Calculated properties

Q: What does PBEsol give for HfZrN2 (space group C2/m)?
A: The a is 12.11 Å, the lattice parameter b is 3.142 Å, the lattice constant c is 5.444 Å, the crystallographic density Dx is 10.68 g/cm^3, the mean nearest-neighbour distance is 2.251 Å and the β angle of the conventional unit cell is 116.7 deg.

Q: What does PBE give for delafossite copper indium oxide (under uniaxial strain of -2% in the [0001] direction)?
A: The a is 3.388 Å, the lattice constant c is 17.17 Å, the crystallographic density Dx is 6.139 g/cm^3, the mean nearest-neighbour distance is 1.927 Å, the d_min(Cu–first shell) is 1.832 Å and the d_max from Cu to its first coordination shell is 1.832 Å.
Experiment gives unstrained CuInO2 (delafossite, R-3m) a = 3.292, c = 17.388 Å.